Simulation summary

formula; space group; system; functional; remark; E_form [eV/atom]
W4RuRhAg2; P4/mmm, tetragonal; 1:1 superlattice; SCAN; doubtful: it includes the strain energy of another functional's geometry; 0.46
Ru2NiAl; Fm-3m, cubic; -; r2SCAN meta-GGA; doubtful: it includes the strain energy of another functional's geometry; -0.19
Cs3Ag2I; P4/mmm; -; PBEsol+D3(BJ); doubtful: it includes the strain energy of another functional's geometry; -0.42
scandium monobismuthide; P6_3/mmc, hexagonal; -; HSE06 hybrid DFT; doubtful: it includes the strain energy of another functional's geometry; -0.87